Simulation summary

Q: What does transition-state theory on RPBE//r2SCAN+rVV10 give for the reaction SiH2Cl* → SiHCl* + H* (decomposition of an adsorbed fragment; the group's H moves to a surface Si atom that is three or more bonds from its site, and its Si atom bonds to a surface Si atom that is two bonds from its site) at the two atoms of one dimer (Si-SiH2Cl and Si-Cl) on otherwise bare Si(001)-2×1 with one P atom in the nearest like top site that isn't bonded to the site (slab model with a 2.36 nm² lateral cell) (remark: r2SCAN+rVV10 missed its lab check on barriers; a bare dimer is flat rather than buckled in some state; a lower path may exist; its electronic state is in doubt)?
A: The lg(k/s⁻¹) at 400 °C is 3.7, the lg(k/s⁻¹) at 600 °C is 5.8, the lg(k/s⁻¹) at 800 °C is 7.1 and the lg(k/s⁻¹) at 1000 °C is 8.0.

Q: What does transition-state theory on HSE06-D3(BJ)//r2SCAN+rVV10 give for the reaction O-Si(nPr)Cl2* + H2O → O-SiCl2(OH)* + C3H8 (co-reactant's ligand exchange; following O-H* + Si(nPr)Cl3 → O-Si(nPr)Cl2* + HCl; the grafted Si is bonded to one O of the surface) on α-cristobalite SiO2(101) with single silanols (one OH per surface Si) at 4.9 per nm² (slab model with a 1.63 nm² lateral cell) (remark: r2SCAN+rVV10 missed its lab check on barriers; a higher saddle may lie on the way)?
A: The log10(k/s⁻¹) from the adsorbed state at 300 °C is -7.9 and the log10(k/s⁻¹) from the adsorbed state at 400 °C is -5.0.

Q: What does transition-state theory on HSE06-D3(BJ)//r2SCAN+rVV10 with a ωB97M-V cluster correction give for the reaction Si3H8(g) → Si2H5* + SiH3* (dissociative adsorption) at two bonded surface atoms (bare Si and bare Si) on H-covered Si(110) surface, apart from the reacting sites (slab model with a 1.25 nm² lateral cell) (remark: r2SCAN+rVV10 missed its lab check on barriers; a lower path may exist)?
A: The log10(k/s⁻¹) from the adsorbed state at 800 °C is 9.7 and the log10(k/s⁻¹) from the adsorbed state at 1000 °C is 10.2.

Task: estimate the transition-state theory on RPBE//r2SCAN+rVV10 result for the reaction SiH2(g) + H* → SiH3* (insertion in a surface bond) at a surface Si atom on H-covered 4H-SiC(11-20) (1.07 nm² cell) (remark: not checked against measurements).
Answer: log10(k/s⁻¹) from the adsorbed state at 1100 °C 12.4

Task: estimate the transition-state theory on r2SCAN+rVV10 result for the reaction Ge-H* + HfCl4 → Ge-Cl* + HfHCl3 (ligand's swap with surface hydrogen) on germanium (100)-(2×1) surface, dimer dangling bonds each saturated by one H (slab model with a 1.28 nm² lateral cell) (remark: not checked against measurements; the products lie above the transition state).
Answer: log10(k/s⁻¹) from the adsorbed state at 300 °C 1.6 and log10(k/s⁻¹) from the adsorbed state at 400 °C 3.2

Task: estimate the transition-state theory on RPBE//r2SCAN+rVV10 result for the etch step *MoCl + *Cl → MoCl2(g) (the Mo is an adatom, and takes Cl from the terrace) on Mo(110) with 3.6 Cl per nm² on its terrace (1.12 nm² cell) (remark: not checked against measurements; a lower path may exist; the products lie above the transition state).
Answer: log10[k(25 °C)/s⁻¹] for crossing the barrier -2.1, log10[k(250 °C)/s⁻¹] for crossing the barrier 4.3 and log10[k(600 °C)/s⁻¹] for crossing the barrier 7.8

Task: estimate the transition-state theory on rev-vdW-DF2//r2SCAN+rVV10 result for the etch step *Al + *OH + HF(g) → *Al-F + H2O(g) (HF turning OH into H2O) on hydroxylated α-Al2O3(0001), with 5.1 terminal OH and 5.1 bridging OH per nm² (periodic surface cell, 1.37 nm² in area) (remark: not checked against measurements; the products lie above the transition state).
Answer: log10(k/s⁻¹) from the adsorbed state at 25 °C 9.6, log10(k/s⁻¹) from the adsorbed state at 250 °C 10.8 and log10(k/s⁻¹) from the adsorbed state at 600 °C 11.5

Q: What does transition-state theory on RPBE//r2SCAN+rVV10 give for the etch step *WF3 + *F → WF4(g) (the W is an adatom, and takes F from the terrace) on W(110) with a terrace F coverage of 3.5 nm⁻² (periodic surface cell, 1.13 nm² in area) (remark: not checked against measurements; the products lie above the transition state)?
A: The log10[k(25 °C)/s⁻¹] for crossing the barrier is -3.6, the log10[k(250 °C)/s⁻¹] for crossing the barrier is 3.5 and the log10[k(600 °C)/s⁻¹] for crossing the barrier is 7.3.

Task: estimate the transition-state theory on r2SCAN+rVV10 result for the reaction As (second layer) + Si (top layer) → As (top layer) + Si (second layer) (direct exchange between the top two layers; the two bonded atoms swap places directly, with no adatom or vacancy to help) on clean silicon (001) 2×1 surface under an equibiaxial in-plane strain of +1.5% (slab model with a 2.44 nm² lateral cell) (remark: not checked against measurements; a bare dimer is flat rather than buckled in some state; its electronic state is in doubt; on this stretched face a flat dimer may be lower).
Answer: lg(k/s⁻¹) at 400 °C 4.2, lg(k/s⁻¹) at 600 °C 6.2, lg(k/s⁻¹) at 800 °C 7.4 and lg(k/s⁻¹) at 1000 °C 8.2

Task: estimate the transition-state theory on rev-vdW-DF2//r2SCAN+rVV10 result for the etch step *AuF2 + *F → AuF3(g) (the Au is an adatom, and takes F from the terrace) on Au(111) with a terrace F coverage of 3.4 nm⁻² (periodic surface cell, 1.16 nm² in area) (remark: not checked against measurements; a higher saddle may lie on the way; the products lie above the transition state).
Answer: log10[k(25 °C)/s⁻¹] for crossing the barrier -1.1, log10[k(250 °C)/s⁻¹] for crossing the barrier 4.5 and log10[k(600 °C)/s⁻¹] for crossing the barrier 7.5

Q: What does transition-state theory on HSE06-D3(BJ)//r2SCAN+rVV10 give for the reaction N-H* + Si2H6 → N-SiH3* + SiH4 (first ligand exchange) on β-Si3N4(0001), surface coverage 6.0 NH2 nm⁻² and 6.0 NH nm⁻² (slab model with a 1.50 nm² lateral cell) (remark: r2SCAN+rVV10 missed its lab check on barriers)?
A: The log10(k/s⁻¹) from the adsorbed state at 300 °C is 2.3 and the log10(k/s⁻¹) from the adsorbed state at 400 °C is 3.8.

Task: estimate the transition-state theory on r2SCAN+rVV10 result for the reaction Si2H6(g) → Si2H5* + H* (dissociative adsorption) at the two atoms of one dimer (bare Ge and bare Ge) on Si(001)-(2×1) with all other surface sites capped by H (slab model with a 2.36 nm² lateral cell) (remark: this method missed its lab check on barriers).
Answer: log10(k/s⁻¹) from the adsorbed state at 800 °C 10.3 and log10(k/s⁻¹) from the adsorbed state at 1000 °C 10.6

Task: estimate the transition-state theory on r2SCAN+rVV10 result for the etch step *AlF2 + *F → AlF3(g) (the Al is an adatom, and takes F from the terrace) on RuAl(110) with 1.0 F per nm² on its terrace (1.00 nm² cell) (remark: not checked against measurements; r2SCAN+rVV10's magnetism here may be an artefact; the products lie above the transition state).
Answer: log10[k(25 °C)/s⁻¹] for crossing the barrier 8.5, log10[k(250 °C)/s⁻¹] for crossing the barrier 10.3 and log10[k(600 °C)/s⁻¹] for crossing the barrier 11.4

Q: What does transition-state theory on rev-vdW-DF2//r2SCAN+rVV10 give for the ligand transfer F* + NbCl5 → Cl* + NbFCl4, which hands Cl to a top Zn atom (originally bonded to 4 F and 1 O) on fluorinated wz-ZnO(10-10), 11.9 F nm⁻² (periodic surface cell, 1.34 nm² in area) (remark: r2SCAN+rVV10 missed its lab check on barriers; a higher saddle may lie on the way; a ligand has nearly transferred in the adsorbed state; a lower path may exist; much of the barrier may be the way back from a partly reacted state; the products lie above the transition state; the surface is metastable, as it has a lower form)?
A: The log10(k/s⁻¹) from the adsorbed state at 150 °C is 10.4, the log10(k/s⁻¹) from the adsorbed state at 250 °C is 10.9 and the log10(k/s⁻¹) from the adsorbed state at 350 °C is 11.1.

Task: estimate the transition-state theory on r2SCAN+rVV10 result for the reaction NH3(g) → NH2* + H* (dissociative adsorption; NH2 goes to the Al adatom and H to the N rest atom) at an adatom and the nearest rest atom (bare Al and bare N) on clean AlN(000-1)-2×2 with Al adatoms (1.00 nm² cell) (remark: this method missed its lab check on barriers).
Answer: log10(k/s⁻¹) from the adsorbed state at 1100 °C 10.6, log10(k/s⁻¹) from the adsorbed state at 1350 °C 10.8 and log10(k/s⁻¹) from the adsorbed state at 1600 °C 10.9

Task: estimate the transition-state theory on RPBE//r2SCAN+rVV10 result for the reaction SiMe3* → SiMe2* + Me* (further dissociation; following SiMe3(NMe2) → SiMe3* + NMe2*; the grafted Si is bonded to one Pt of the surface) on clean (111) surface of Pt (slab model with a 1.07 nm² lateral cell) (remark: not checked against measurements; its electronic state is in doubt).
Answer: decadic logarithm of the kinetic constant in 1/s from the starting configuration of the reaction path at 100 °C 3.1, decadic logarithm of the kinetic constant in 1/s from the starting configuration of the reaction path at 200 °C 5.1, decadic logarithm of the kinetic constant in 1/s from the starting configuration of the reaction path at 300 °C 6.4 and decadic logarithm of the kinetic constant in 1/s from the starting configuration of the reaction path at 400 °C 7.3

Task: estimate the transition-state theory on HSE06-D3(BJ)//r2SCAN+rVV10 result for the reaction H* + H* → H2(g) (recombinative desorption) at the two atoms of one dimer (Si-H and Si-H) on otherwise bare Si(001)-2×1 with one Sb atom in the nearest like top site that isn't bonded to the site (slab model with a 2.36 nm² lateral cell) (remark: r2SCAN+rVV10 missed its lab check on barriers).
Answer: lg(k/s⁻¹) at 400 °C -5.1, lg(k/s⁻¹) at 600 °C -0.8, lg(k/s⁻¹) at 800 °C 1.9 and lg(k/s⁻¹) at 1000 °C 3.7

Task: estimate the transition-state theory on r2SCAN+rVV10 result for the reaction O-H* + HfI4 → O-HfI3* + HI (first ligand exchange) on hydroxylated (-111) surface of monoclinic HfO2, bearing 2.3 terminal and 2.3 bridging OH groups per square nanometre (slab model with a 1.31 nm² lateral cell) (remark: this method missed its lab check on barriers; a higher saddle may lie on the way; a lower path may exist; other bonds change too; the products lie above the transition state).
Answer: log10(k/s⁻¹) from the adsorbed state at 100 °C -0.7, log10(k/s⁻¹) from the adsorbed state at 200 °C 2.2, log10(k/s⁻¹) from the adsorbed state at 300 °C 4.0 and log10(k/s⁻¹) from the adsorbed state at 400 °C 5.4

Task: estimate the transition-state theory on ωB97M-V//r2SCAN+rVV10 result for the ligand transfer F* + AlCl(CH3)2 → Cl* + AlF(CH3)2, which hands Cl to a top La atom (originally bonded to 9 F) on LaF3(0001) surface (periodic surface cell, 1.33 nm² in area) (remark: r2SCAN+rVV10 missed its lab check on barriers; a higher saddle may lie on the way; a lower path may exist; the products lie above the transition state; the saddle may be that of another motion).
Answer: log10(k/s⁻¹) from the adsorbed state at 150 °C 7.4, log10(k/s⁻¹) from the adsorbed state at 250 °C 8.5 and log10(k/s⁻¹) from the adsorbed state at 350 °C 9.3

Q: What does transition-state theory on HSE06-D3(BJ)//r2SCAN+rVV10 give for the etch step *TiF + *O + HF(g) + H2O(g) → *TiF-F + *O-H + H2O(g) (HF splitting its H-F bond over TiF and O, with H2O as the proton's relay) on fluorinated anatase TiO2(001), with 4.7 terminal F per nm² (periodic surface cell, 1.28 nm² in area) (remark: not checked against measurements; a barrierless path may exist; a higher saddle may lie on the way; the products lie above the transition state; the saddle covers only a later part of the step)?
A: The log10 k_forward (s⁻¹) from the initial state, 25 °C is 11.0, the log10 k_forward (s⁻¹) from the initial state, 250 °C is 11.6 and the log10 k_forward (s⁻¹) from the initial state, 600 °C is 11.8.

Q: What does transition-state theory on ωB97M-V//r2SCAN+rVV10 give for the reaction C2H5* + H* → C2H6(g) (recombinative desorption) at the two atoms of one dimer (In-C2H5 and P-H) on otherwise clean InP(001)-2×4 with mixed dimers (2.77 nm² cell) (remark: r2SCAN+rVV10 missed its lab check on barriers; a higher saddle may lie on the way; the surface rearranged as it relaxed)?
A: The lg(k/s⁻¹) at 400 °C is -0.1, the lg(k/s⁻¹) at 550 °C is 2.2 and the lg(k/s⁻¹) at 700 °C is 3.8.

Q: What does transition-state theory on rev-vdW-DF2//r2SCAN+rVV10 give for the reaction Al (second layer) + Si (top layer) → Al (top layer) + Si (second layer) (direct exchange between the top two layers; the two bonded atoms swap places directly, with no adatom or vacancy to help) on clean Si(001) 2×1 (slab model with a 2.36 nm² lateral cell) (remark: not checked against measurements)?
A: The lg(k/s⁻¹) at 400 °C is 4.3, the lg(k/s⁻¹) at 600 °C is 6.5, the lg(k/s⁻¹) at 800 °C is 7.8 and the lg(k/s⁻¹) at 1000 °C is 8.8.

Q: What does transition-state theory on r2SCAN+rVV10 give for the reaction In (adatom) + Al (top layer) → In (top layer) + Al (adatom) (an adatom's exchange into the top layer) on unpassivated clean AlN(11-20) surface (slab model with a 1.07 nm² lateral cell) (remark: not checked against measurements)?
A: The log10[k(1100 °C)/s⁻¹], starting from an intermediate is 0.7, the log10[k(1350 °C)/s⁻¹], starting from an intermediate is 2.6 and the log10[k(1600 °C)/s⁻¹], starting from an intermediate is 4.0.

Task: estimate the transition-state theory on ωB97M-V//r2SCAN+rVV10 result for the reaction CH3* → CH2* + H* (decomposition of an adsorbed fragment; the group's H moves to a surface C atom that is bonded to its site) at the two atoms of one dimer (C-CH3 and bare C) on otherwise H-covered diamond(001)-2×1 (slab model with a 1.01 nm² lateral cell) (remark: r2SCAN+rVV10 missed its lab check on barriers).
Answer: lg(k/s⁻¹) at 700 °C 4.6, lg(k/s⁻¹) at 900 °C 6.0 and lg(k/s⁻¹) at 1100 °C 7.0